Calculated properties

HSE06 on r2SCAN geometries gives an O atom (bonded to 2 Ga and 2 Zn; to 1 In and 2 Zn without the defect; 2.82 Å from the defect) at interstitial H (charge -1; as H on metal; nearest metals In at 1.8 Å, Zn at 2.2 Å, Zn at 2.9 Å, Zn at 2.9 Å and Ga at 3.1 Å) in In-Ga-Zn oxide (amorphous, 1:3:2 metal atomic ratio) (remark: such values missed their lab check; a learned potential made the glass; usually not the lowest form at this charge; includes a lasting rearrangement of the glass) a quadrupole coupling C_Q of ¹⁷O of -2.68 MHz.

hybrid DFT (HSE06) gives Cr replacing Al in rhombohedral aluminium fluoride (remark: less sure for a partly filled d or f shell; the host's gap may be too narrow; this method missed its lab check) a transition level above valence band (+1/0) of 2.18 eV, a transition level below conduction band (+1/0) of 8.35 eV, a transition level above valence band (0/-1) of 7.91 eV and a transition level below conduction band (0/-1) of 2.62 eV.

B2GP-PLYP-D3(BJ)//ωB97X-D3(BJ) predicts that gaseous AlMe2Et (name: ethyldimethylaluminium) (remark: not checked against measurements; the ion is at best metastable) has an adiabatic electron affinity of -0.09 eV and an anion vertical detachment energy of 0.63 eV.

r2SCAN molecular dynamics gives the recoil ejection of N from the surface of β-Si3N4(0001) with 6.0 F and 6.0 NH per nm² (N sitting 1.13 Å below the top atom, 3-fold coordinated to substrate Si, kicked straight out along the normal, lateral cell area 1.50 nm², 0 K) (remark: not checked against measurements; from the kinematics of one elastic head-on hit from behind, so not a sputtering threshold) a minimum He ion energy to give the threshold recoil of 19.8 eV, a minimum Ne ion energy to give the threshold recoil of 14.1 eV, a minimum Ar ion energy to give the threshold recoil of 17.8 eV, a minimum Kr ion energy to give the threshold recoil of 27.9 eV, a minimum Xe ion energy to give the threshold recoil of 39.3 eV and a minimum electron energy to give the threshold recoil of 81.0 keV.

r2SCAN+rVV10 gives HF adsorbate on Si(111) with a complete Si–CH3 termination layer (non-dissociative adsorption, θ = 0.87 nm⁻²) a net Bader charge on the adsorbate of -0.03 e and a vacuum level shift on adsorption of 0.52 eV.

r2SCAN+rVV10 predicts that the etch step *TaCl3 + *Cl → TaCl4(g) (the Ta is an adatom, and takes Cl from the terrace) on Cl-covered Ta(110) (4.9 Cl atoms per nm² on the terrace) (1.23 nm² slab cell) has a Ta-Cl distance at the transition state (a bond that the reaction forms) of 2.82 Å, a Ta-Cl distance at the transition state (a bond that the reaction breaks, shorter of two) of 3.18 Å, a Ta-Cl distance at the transition state (a bond that the reaction breaks, longer of two) of 4.45 Å and a lower bound on the transition state's imaginary frequency of 55 cm-1.

r2SCAN on HSE06 geometries predicts that an Al vacancy in α-aluminum oxide (R-3c, #167) (charge +1, spin 1, about C1 symmetry, nucleus: O with 4 Al at 1.86 to 1.99 Å, 2.3 Å from the atom with the most spin) (remark: the state is in doubt; in a test radical the isotropic part was over 25% off the all-electron value) has an isotropic ¹⁷O hyperfine coupling a of -15.3 MHz and an axial ¹⁷O hyperfine coupling b (A∥ = a + 2b) of -11.2 MHz.

LAK on r2SCAN geometries gives an In atom (with a share of the trapped electrons; neighbours O at 2.07, 2.19, 2.19, 2.23 and 2.41 Å; nearest metal In at 2.84 Å; 3.82 Å from the defect) at an O vacancy holding one H (charge -1; as H on metal; the missing O was bonded to 2 In and 1 Zn; nearest metals In at 1.9 Å, In at 2.0 Å, In at 2.6 Å, Ga at 3.2 Å and Ga at 3.3 Å) in amorphous InGaZnO4 cooled from the melt at 270 K/ps (remark: such values missed their lab check, which had only other elements; a learned potential made the glass; metals trap two of the electrons, and in HSE06 such forms are almost never as stable as charge +1; includes a lasting rearrangement of the glass) a quadrupole coupling C_Q of ¹¹⁵In of -140 MHz and a field-gradient asymmetry η of 0.32.

HISS gives a Si dangling bond (backed by two Si and one O) with P in place of the Si near the interface of HfO2/SiO2 on Si(001) (0.6 Å into the silicon from its upper (001) interface with SiO2 (interface 1)) (remark: one site in one model; not checked against measurements) a passivation reaction energy (negative if exothermic) exchanging atoms with black P and Si (Fermi level at mid-gap of Si) of -0.36 eV.

rev-vdW-DF2 predicts that a van der Waals stack of 3 WSe2 monolayers in AbA/BcB/AbA registry (stacking written from the bottom layer up, anion sites capitalized, field D/ε0 applied normal to the layers, positive toward the top, no relaxation in the field) (remark: not checked against measurements) has an out-of-plane electronic polarizability per area over ε0 (slope of the potential step against the field) of 17.01 Å.

PBEsol on HSE06 geometries gives Fe replacing In in bixbyite indium(III) oxide (charge +2, spin 3/2, on the In site with 6 O at a mean 2.18 Å, about S6 symmetry, nucleus: Fe with 6 O at 1.91 Å, part of the defect and with the most spin) a net spin on the atom (in its Voronoi cell) of 2.418 electrons.

PBEsol on r2SCAN+rVV10 geometries gives rutile TiO2 with 1 Al for Ti and 1 interstitial Li in 8 formula units (lowest arrangement found, stress-free, space group P1, the ideal rutile cell's axes a ≤ b) (remark: not checked against measurements) a mean Born effective charge of Ti along a of 5.50 e, a mean Born effective charge of Ti along b of 5.78 e, a mean Born effective charge of Ti along c of 6.91 e, a mean Born effective charge of Al along a of 3.46 e, a mean Born effective charge of Al along b of 3.49 e and a mean Born effective charge of Al along c of 4.11 e.